Simulation summary

At the HSE06 level, CuGeSbTe (space group R3m) shows an atomic volume of 27.3 Å³ per atom.
At the r²SCAN level, Zn4SO3 (space group P-43m) shows an atomic volume of 13.5 Å³ per atom.